Calculated properties

crystal; space group; method; remark; energy of mixing from LiAgAt2 and LiAuAt2 in the P3m1 structure [meV/atom]
trigonal Li3AgAu2At6; P31m; HISS+SOC; doubtful: it includes the strain energy of another functional's geometry; 0.618
trigonal Li3Ag2AuAt6; P31m; r²SCAN+rVV10; doubtful: it includes the strain energy of another functional's geometry; 2.336